DFT results

diamond-cubic germanium, substitutional As impurity (As<sub>Ge</sub>), charge +1; HSE06 hybrid DFT; d_As–Ge (4 nearest Ge): 2.50 Å; As–Ge stretching force constant for the 4 nearest Ge neighbors: 5.6 eV/Å²